Simulation summary

1. atomic H adsorbed on Ru(10-15) precovered with 1.8 (EtCp) per nm², 1.69 nm² cell: r2SCAN+rVV10//rev-vdW-DF2 (remark: the same calculation in rev-vdW-DF2 missed its lab check on clean surfaces) energy of formation from H$_{2}$(g) -0.83 eV
2. rhombohedral lanthanum aluminium oxide, Nb-on-Al substitution (NbAl): DD-RSH-CAM zero-phonon line for hole capture in charge state +1 4.56 eV, reorganisation energy λ for hole capture by a centre of charge +1 1.09 eV, mean phonon energy ħω for hole capture at q = +1 88 meV, lower-bound Huang-Rhys factor for capture of a hole by the defect with charge +1 12.4, classical barrier height E$_{b}$ for nonradiative h⁺ capture at q = +1 2.75 eV, peak emission energy E$_{em}$ for hole capture at charge +1 (if radiative) 3.47 eV
3. antiferrodistortive strontium titanium trioxide, vanadium-on-Ti substitution, charge -1, spin 1, about C1 symmetry, nucleus: O with 1 Ti at 1.84 Å, 1 V at 2.03 Å and 2 Sr at 2.67 to 2.69 Å, 2.03 Å from the atom with the most spin: HSE (remark: some of the distortion may be the host's own) ¹⁷O principal hyperfine coupling constant (smallest in magnitude) 3.63 MHz, ¹⁷O HFC principal value A$_{ii}$ (second largest in magnitude) 3.88 MHz, principal component of A(¹⁷O) with the largest absolute value 4.83 MHz, core-polarization contribution to the ¹⁷O isotropic hyperfine coupling constant -0.07 MHz
4. α-Al2O3 in R-3c, Zn on Al's site next to Zn on Al's site, charge +1, spin 3/2, about C1 symmetry, nucleus: Zn with 6 O at 1.92 to 2.14 Å, part of the defect, 2.05 Å from the atom with the most spin: PBEsol on HSE06 geometries (remark: the ground state is unsure) C$_{Q}$(⁶⁷Zn) 14.2 MHz, local spin population from Voronoi analysis 0.182 electrons
5. zinc-blende GaAs in F-43m, O on As's site next to Si on Ga's site, charge -1, spin 1/2, about Cs symmetry, nucleus: O with 1 Si at 1.60 Å and 1 Ga at 1.95 Å, part of the defect, 2.95 Å from the atom with the most spin: HSE (remark: this charge is never the stable one) nuclear quadrupole coupling constant of ¹⁷O -6.32 MHz, η$_{Q}$ 0.20, local spin population from Voronoi analysis 0.028 electrons, net p-electron spin within the atom's projector augmented-wave sphere 0.012 electrons
6. gas-phase ion-pair formation e⁻ + MgCpCl → MgCp⁺ + Cl⁻ + e⁻: CCSD(T)//ωB97X-D3(BJ) (remark: not checked against measurements) thermochemical threshold at 0 K 7.92 eV
7. hydroxylated m-HfO$_{2}$(001) (7.6 μ-OH per nm²), band of the bend of OH bonded to two Hf (the 2nd highest in wavenumber of 3 such; 3 modes per cell) at the reacting site before the step O-H* + MoO2Cl2 → O-MoO2Cl* + HCl, lateral cell size 1.1 nm²: r2SCAN+rVV10 (remark: not checked against measurements) I$_{IR}$ per cell (E ⊥ surface) 43 km/mol
8. amorphous-state HfOF$_{2}$, reaction Hf* + 4 F* + 4 H2(g) → Hf vacancy + HfH4(g) + 4 HF(g) at a top Hf atom (originally bonded to 6 F), lateral cell area of 1.39 nm²: HSE06-D3(BJ)//r2SCAN+rVV10 (remark: r2SCAN+rVV10 missed its lab check on which materials etch; one site of one small amorphous model) overall energy of reaction per atom etched 11.35 eV
9. near-interface Ge dangling bond backed by three Ge, GeO$_{2}$ on Ge(001), 0.9 Å into the Ge from interface 1, total charge 0, reaction: Ge-H + HCl → Ge-Cl + H2: r2SCAN + harmonic transition-state theory (remark: one path at one site in one model; only H's modes are counted; no tunnelling; not checked against measurements) deuterium kinetic isotope effect (k$_{H}$/k$_{D}$) on the forward rate constant at 125 °C 2.2, deuterium kinetic isotope effect (k$_{H}$/k$_{D}$) on the forward rate constant at 400 °C 1.8, reverse-rate isotope ratio, H over D, at T = 125 °C 2.7, reverse-rate isotope ratio, H over D, at T = 400 °C 2.2
10. bare RuAl(110) following oxygen adsorption, 4.0 × 10¹⁴ cm⁻² O added, reaction 1/2 O2(g) → O(surface), lateral cell area of 1.00 nm²: r2SCAN+rVV10 (remark: this method missed its lab check; a rebuilt layer, which a real surface needn't reach; r2SCAN+rVV10's magnetism here may be an artefact) average ΔE of reaction over the coverage range from zero to the present coverage -3.79 eV, mean reaction energy between 1.0 nm⁻² and this coverage -3.96 eV
11. H-covered Si(001)-2×1, strained by +1.5% in its plane, neutral N atom on Si's site, 2.44 nm² cell: HSE06-D3(BJ)//r2SCAN+rVV10 (remark: r2SCAN+rVV10 missed its lab check) surface segregation energy from atomic layer 9 to atomic layer 1 (top layer = 1), with the site's H displaced to the gas as ½ H$_{2}$, negative if favourable -1.33 eV
12. carborundum (SiC) in P6$_{3}$mc, wurtzite phase, under uniaxial tensile stress in the [0001] direction: r²SCAN lateral strain in the [2$\bar{1}$$\bar{1}$0] direction at 1% elongation -0.1 %, lateral strain in the [2$\bar{1}$$\bar{1}$0] direction at 2.5% elongation -0.2 %, lateral strain in the [2$\bar{1}$$\bar{1}$0] direction at 5% elongation -0.3 %, lateral strain in the [2$\bar{1}$$\bar{1}$0] direction at 7.5% elongation -0.3 %, lateral strain in the [2$\bar{1}$$\bar{1}$0] direction at 10% elongation -0.4 %, lateral strain in the [2$\bar{1}$$\bar{1}$0] direction at 12.5% elongation -0.4 %
13. aqueous-phase reaction between HOCl and SiH$_{2}$(OH)(SbH$_{2}$) forming HCl and SiH$_{2}$(OH)(OSbH$_{2}$), non-ionized species at 1 mol·L⁻¹ in pure water, solvent not modeled explicitly: LC-ωPBE-D3(BJ)/SMD//B3LYP-D4 (remark: checked against only a few measurements) reaction free energy at 25 °C -336.3 kJ/mol
14. conversion of adsorbed Mo((CH$_{3}$)$_{3}$CN)2(N(CH$_{3}$)$_{2}$)2 into Mo((CH$_{3}$)$_{3}$CN)2(CH$_{3}$NCH$_{2}$)(N(CH$_{3}$)$_{2}$) and an H atom, both adsorbed, on molybdenum (110) precovered by 24.0 B atoms per square nanometre, simulation cell of 1.75 nm² in the surface plane: RPBE//rev-vdW-DF2 (remark: the search may have missed a lower arrangement of the layer; the products may have a lower form, or attract) reverse barrier referenced to the products adsorbed separately 0.58 eV
15. bare Cu(111), one impact of a neutral 50 eV Ar atom, incident at 75° from the normal, on a line that passes 1.68 Å from Cu at the top and 0.98 Å from Cu at the top, slab at 0 K, depths below the host's highest atom, negative above it: r2SCAN molecular dynamics (remark: one trajectory, not a mean) E$_{kin}$ of the slab at 145.8 fs 0.70 eV, E$_{kin}$ of the slab at 185.9 fs 0.80 eV
16. CH$_{3}$-functionalized amorphous SiO$_{2}$ (4.1 Si-CH$_{3}$ per nm²), one impact of a neutral 25 eV Kr atom, normal incidence, aimed 0.1 Å from the highest Si atom, on a line passing 1.28 Å from H 1.7 Å above the top and 1.40 Å from C 0.8 Å above the top, slab at 0 K: PBEsol on r2SCAN geometries (remark: not checked against measurements; one trajectory, not a mean; a learned potential made the glass; too near zero to tell its sign) reaction energy for initial slab + free projectile → relaxed slab + outgoing species at rest 0.27 eV